Simulation summary

According to hybrid DFT (HSE06), K2TiH6 in P-62m, no. 189 has an E_form of -0.28 eV atom⁻¹.
According to optB88-vdW, Hf3Te5Se in R3, no. 146 has an E_form of -1.06 eV atom⁻¹.
At the PET-OMat-S (machine-learned potential) level, Cd4SSe2Te in R3m shows an E_form of -0.57 eV atom⁻¹.
According to r2SCAN+rVV10, Ba2HfO4 in Pbam, no. 55 has an E_form of -3.35 eV atom⁻¹.
At the DFT (PBEsol) level, Cd2Be2STe3 in P3m1 shows an E_form of -0.28 eV atom⁻¹.
At the r2SCAN-L level, BaPdZnIn in R3m shows an E_form of -0.51 eV atom⁻¹.
According to DFT (PBEsol), Mg4Zn4Se3S5 in P1 has an E_form of -1.05 eV atom⁻¹.
According to DFT (PBEsol), SnGe4S2Te3 in Cm, no. 8 has an E_form of -0.19 eV atom⁻¹.
According to DFT (PBEsol), Mg3ZnGe4As8 in P1 has an E_form of -0.19 eV atom⁻¹.
At the SCAN+rVV10 level, Li2MgCl4 in Cmmm, no. 65 shows an E_form of -2.18 eV atom⁻¹.
At the DFT (PBEsol) level, Ti3NbMoAl in I4/mmm, no. 139 shows an E_form of -0.17 eV atom⁻¹.
At the DFT (r2SCAN) level, Ca2IrPt3 in R-3m, no. 166 shows an E_form of -0.90 eV atom⁻¹.
At the optB88-vdW level, HgMg3S2Te2 in R3m (remark: doubtful: it includes the strain energy of another functional's geometry) shows an E_form of -1.00 eV atom⁻¹.
According to DFT (PBEsol), Zn2Ga2Sn2Sb5P in C2, no. 5 has an E_form of -0.03 eV atom⁻¹.
According to DFT (PBEsol), LaCuSnS3 in P21/m, no. 11 has an E_form of -1.11 eV atom⁻¹.
At the hybrid DFT (HSE06) level, beta-NbNO shows an E_form of -1.84 eV atom⁻¹.